Compound; Symmetry; Case; Functional; Remark; CBM effective mass [m_0]; measured
Ba3AsPO8; R3m; ε_[0001] = +4.5%, uniaxial; DFT-PBE; -; 0.49; -
strontium hafnium titanium oxide (Sr2HfTiO6); Pmm2; ε_[010] = +2%, uniaxial; DFT-PBE; -; 1.54; -
gold iodide (AuI); P4_2/ncm; -; vdW-DF-C09; -; 0.37; -
K2Li8TaNbO10; P1; +1.6% biaxial strain in the (010) plane; optB88-vdW; doubtful; 5.25; -
LuSi2NbO8; I-4m2; -; SCAN; doubtful; 2.29; -
wurtzite CdTe; P6_3mc; -; DFT-PBE; -; 0.05; CdTe (zincblende, F-43m): electron mass 0.11 m_e (300 K)
CsInTi2O6; I-42m; at 4 GPa; PW91; -; 0.43; -
Li4TeO5; P-1; ε_biax = -1.5% in the (010) plane; PW91; -; 0.69; -
monoclinic CsH2PO4; P2_1/m; applied [001]–[010] shear of +2.25%; DFT-PBEsol; -; 0.47; -
barium zirconium titanium oxide (Ba2ZrTiO6); P4/mmm; under 8 GPa; DFT-PBEsol; -; 0.57; -
rubidium vanadium chromium oxide (RbVCrO6); Imma; -; DFT (LDA); -; 0.50; -
TiO2; P3221; +0.8% biaxial strain in the (0001) plane; DFT-PBEsol; -; 1.14; unstrained TiO2 (anatase, I41/amd): electron mass 1 m_e (single crystal)